DFT results

Within r²SCAN, Al2Ga3NP4 (C2) is found to have a formation energy from the elements of -0.63 eV/atom.
Within r²SCAN, a neutral Sc-on-Hf antisite defect (ScHf) (next to 12 Al, 3 Hf and 1 Sc) in ScHf3Al8 (P3m1) (36-site supercell) is found to have a mean outward relaxation of the nearest neighbours around the defect of 0.012 Å and a maximum host-atom displacement of 0.018 Å.
Within HISS, the (100) surface of MoMn2B4 (Immm) (6.0 Å film) is found to have a theoretical energy gap of 0.00 eV.
Within PBEsol, YRuGa3 (Pm-3m) is found to have a mean density of states in a window of roughly ±0.4 eV centred on E_F of 0.412 states/eV per atom.
Within r²SCAN, SrCuNiF6 (C2) is found to have a formation energy from the elements of -2.75 eV/atom.
Te incorporated on the I sublattice (TeI) in AgHgSI (P212121) (on 1 of 8 sublattice sites) was studied in PET-MAD-S 1.6 (machine-learned potential), where its substitution energy equals 1.26 eV.
CaPbBi2As2O12 (C2) was studied in r²SCAN, where its hole effective mass (harmonic mean over directions) equals 0.849 m_0 and its formation energy referenced to the P312 phases of CaBiAsO6 and PbBiAsO6 equals 6.258 meV atom⁻¹.
Ca6FeN5 (P63/mcm) was studied in MS0, where its spin polarization ratio near the Fermi energy equals 99.24 % and its largest atomic spin magnetic moment equals 2.333 Bohr magnetons.
The (10-10) surface of PdAu3Cu2In3 (P-62m) (6.6 Å thick) was studied in PBEsol, where its mean density of states in a window of roughly ±0.2 eV centred on E_F equals 0.431 states/eV per atom.
Within r²SCAN, the neutral S vacancy (VS) in UPS (P4/nmm) (24-atom simulation cell, with respect to the elemental phases) (remark: doubtful: it includes the strain energy of another functional's geometry) is found to have a formation enthalpy of 4.23 eV.
Within SevenNet-l3i5 (machine-learned potential), Ni4GeSi3 (Pmn21) is found to have a minimum optical phonon frequency ω_min at the Γ point (imaginary modes negative) of 102.6 cm⁻¹.
The neutral Ta vacancy (VTa) in Li2TaO3 (C2/m) (36-atom simulation cell, with respect to the elemental phases) was studied in PBEsol, where its formation enthalpy equals -0.63 eV.
Within HSE06, the (11-20) surface of HfZrN (P3m1) (8.1 Å thick) is found to have a mean density of states in a window of roughly ±0.2 eV centred on E_F of 0.411 states/eV per atom.
Within r2SCAN+SOC, Sb incorporated on the Nb sublattice (SbNb) in NbMo2CrN4 (P3m1) (on 1 of 4 sublattice sites) is found to have a mean density of states in a window of roughly ±0.4 eV centred on E_F of 0.452 states/eV per atom.
Within PBEsol, Rb3CoH6 (Fm-3m) is found to have a minimum optical phonon frequency ω_min at the Γ point (imaginary modes negative) of 81.09 cm⁻¹.
Within PBEsol, Mn incorporated on the Al sublattice (MnAl) in α-alumina (on 1 of 16 sublattice sites) is found to have a total spin moment m_s of the cell of 4 Bohr magnetons and a largest atomic spin magnetic moment of 3.580 Bohr magnetons.